Calculated properties

According to DFT-r2SCAN, tetragonal NiTi2V (P4/mmm) has a lowest optical phonon at the zone centre (negative if imaginary) of 169.7 cm⁻¹.

At the DFT-HSE06 level, monoclinic lead niobate (C2/m) (-1.5% biaxial strain parallel to (001)) shows a lowest optical phonon at the zone centre (negative if imaginary) of 50.89 cm⁻¹.

At the PET-OMat-S (machine-learned potential) level, CaMnCr4Se8 (F-43m) (-0.5% uniaxial strain along [111]) shows a lowest optical phonon at the zone centre (negative if imaginary) of 74.35 cm⁻¹.

At the DFT-r2SCAN level, tetragonal GeLi2SiSr2 (P4mm) shows a lowest optical phonon at the zone centre (negative if imaginary) of 95.25 cm⁻¹.

At the Stillinger-Weber (force field) level, tetragonal HgTe5Zn4 (I-4m2) shows a lowest optical phonon at the zone centre (negative if imaginary) of 35.98 cm⁻¹.

At the DFT-r2SCAN level, orthorhombic Al3AsGa2P4 (Imm2) (pressure: 2 GPa) shows a lowest optical phonon at the zone centre (negative if imaginary) of 80.73 cm⁻¹.

According to DFT-r2SCAN, rhombohedral Al3As4BiIn2 (R3m) has a lowest optical phonon at the zone centre (negative if imaginary) of 30.42 cm⁻¹, a mean lattice thermal conductivity at 300 K of 11.95 W/(m K), a lattice thermal conductivity across the c axis at 300 K of 14.80 W/(m K) and a mean lattice thermal conductivity at 300 K with a single isotope of each element of 11.95 W/(m K).

According to DFT-PBEsol, cubic AlMn2Mo (Fm-3m) (-1.5% biaxial strain parallel to (001)) has a lowest optical phonon at the zone centre (negative if imaginary) of 198.7 cm⁻¹.